r²SCAN molecular dynamics run on bare W(110), one impact of a neutral 25 eV Ar atom, incident along the normal, aimed at a point 0.1 Å from the highest W atom, on a line that passes 0.10 Å from W at the top and 1.48 Å from W 2.1 Å below the top, slab at 0 K, depths below the host's highest atom, negative above it (remark: one trajectory, not a mean) finished: shortest projectile–atom distance in the 39.4 fs snapshot = 2.26 angstrom, shortest projectile–atom distance in the 48 fs snapshot = 3.19 angstrom, shortest projectile–atom distance in the 56.4 fs snapshot = 4.07 angstrom, shortest projectile–atom distance in the 64.7 fs snapshot = 4.59 angstrom
r²SCAN+SOC + Boltzmann transport run on Zr₄Al₃ (P6/mmm) (remark: the same calculation in r2SCAN missed its lab check) finished: EMFP at 295 K, ∥ a (ρλ product / phonon-limited resistivity) = 7.31 nm, λc at 295 K, electron mean free path from (ρλ)_c/ρph,c = 8.18 nm, current-weighted electron MFP along a at 295 K = 8.33 nm, current-weighted electron MFP along c at 295 K = 8.69 nm
HSE06 (partly with r²SCAN force constants) + T-matrix and Boltzmann transport run on ZnInGaO₄ (R3m), Ca(Zn), charge-neutral defect, ordered configuration, averaged over crystal directions (remark: the same calculation in r2SCAN missed its lab check; the real, disordered material conducts heat much less well) finished: lattice heat conductivity for 1 × 10¹⁷ defects per cubic centimetre at 300 K = 25.4 W m⁻¹ K⁻¹, lattice thermal conductivity κL (300 K, 1e18 defects/cm³) = 25.4 W m⁻¹ K⁻¹, lattice thermal conductivity (LTC) with 1 × 10^19 defects/cm^3 at T = 300 K = 25.1 W m⁻¹ K⁻¹, lattice thermal conductivity κL (300 K, 1e20 defects/cm³) = 23.1 W m⁻¹ K⁻¹, κL at 300 K with 1 × 10²¹ defects/cm³ = 15.5 W m⁻¹ K⁻¹
B2GP-PLYP-D3(BJ)//ωB97X-D3(BJ) run on gas-phase DI channel e⁻ + WOCl₄(OH₂) → 2e⁻ + WCl₄(OH₂)⁺ + O (remark: not checked against measurements) finished: thermochemical reaction threshold ΔE(0 K) = 13.88 eV
PBE0-D3(BJ) run on gas-phase reaction SiH3(iPr) → SiH2 + C3H8 finished: absolute value of the TS imaginary frequency = 1137 cm⁻¹, internuclear distance of the partially broken Si-H bond in the activated complex = 1.491 angstrom, internuclear distance of the partially broken Si-C bond in the activated complex = 2.298 angstrom, C···H separation in the TS structure for the nascent bond = 1.593 angstrom
r²SCAN run on C at the Σ5 (310)[001] symmetric tilt grain boundary in bcc Mo, most stable site, one solute atom per 0.78 nm² finished: smallest C-Mo spacing around the C solute = 2.20 angstrom, Bader charge of solute C = -1.51 e, Voronoi volume of the C solute = 10.3 Å3
DD-RSH-CAM run on B₄C (Cm), Siᵢ (remark: the guest may have taken a host atom's site) finished: nearest-neighbor Si-B distance (charge state 0) = 1.86 angstrom, nearest-neighbor Si-B distance (charge state -2) = 1.84 angstrom
CCSD(T)//ωB97X-D3(BJ) run on ionizing collision of an electron with a free SnHF molecule producing SnF + H⁺ + 2e (remark: not checked against measurements) finished: thermochemical reaction threshold ΔE(0 K) = 16.16 eV
r²SCAN-D4//ωB97X-D3(BJ) run on gas-phase dissociative electron attachment e⁻ + Sn(iPr)(NMe2)3 → Sn(NMe2)3⁻ + iPr (remark: not checked against measurements) finished: thermochemical reaction threshold ΔE(0 K) = -0.25 eV
PBE0-D3(BJ) on r²SCAN+rVV10 geometries run on amorphous silicon oxycarbide with 9% C and no H (modelled as Si42C10O64), reaction Si-O + HF → Si-F + H-O of one molecule with one Si-O bond, at one 1.7 Å bond picked for a low transition state, with the attacked Si bonded to 3 O and 1 C, and the leaving O to 2 Si at an angle of 125° to the bond (remark: the same calculation in r2SCAN+rVV10 missed its lab check on reaction energies; the glass is a bond-switching model) finished: ΔEr with respect to the isolated gas molecule and the empty glass host (exothermic if < 0) = -1.85 eV
ωB97X-D3(BJ) run on the transition state of the gas-phase silylation CuCl + SiH2Cl2 → Cu(SiHCl2) + HCl, singlet path finished: absolute value of the imaginary frequency = 954 cm⁻¹, length of the additional Cu-H bond between the two reactants = 1.46 angstrom, Cu–H Mayer BO (additional inter-reactant bond) = 0.58, Hirshfeld partial charge summed over the first reactant's atoms = 0.15 e
transition-state theory on PBE0-D3(BJ) run on the gas-phase reaction TiCp(OiPr)3 → TiCpH(OiPr)2 + Me2CO (remark: not checked against measurements) finished: decadic logarithm of k∞ in s⁻¹ at a temperature of 200 °C = -9.9, decadic logarithm of k∞ in s⁻¹ at a temperature of 300 °C = -5.9, decadic logarithm of k∞ in s⁻¹ at a temperature of 400 °C = -3.1
rev-vdW-DF2//r²SCAN+rVV10 run on clean (100) surface of Si₀.₅Ge₀.₅ with p(2×2) ordering of buckled dimers, PCl3 adsorbed, 1.22 nm² surface unit cell (remark: not checked against measurements; one random arrangement of the alloy) finished: adsorption energy of the intact molecule, negative when bound = -0.87 eV
scalar-relativistic r²SCAN run on an isolated pair of neutral K and La atoms, lowest electronic state found, the interaction energy over the bare nuclei's repulsion (remark: not checked against measurements; r2SCAN's free La atom has a configuration that isn't the lowest in CCSD(T)) finished: screening function Φ(R = 2.8 Å) = 3.71e-06, screening function Φ(R = 3 Å) = -4.75e-05
RPBE on rescaled rev-vdW-DF2 geometries run on one oxygen atom incorporated in delta-phase Ni₂Si at the nickel lattice site 0.7 Å below the (100) surface terminated by nickel, b < a < c setting, O relaxes off-site (remark: the same calculation in rev-vdW-DF2 missed its lab check on pure metals; the clean slab may be magnetic) finished: substitutional defect formation energy E_f (μ_O from gas-phase H₂O minus H₂, μ_Ni from the ferromagnetic elemental solid) = 0.93 eV
GGA-PBEsol run on WSi₂, crystal surface cut parallel to the (2 1 -1) plane, C11b structure, unreconstructed, vicinal to (110), second lowest-energy edge termination in PBEsol at midway chemical potentials, whose least coordinated atom is Si with 5 neighbours, with 1 more Si atom per period than the crystal and its terraces would have (remark: not checked against measurements) finished: work function Φ = 5.08 eV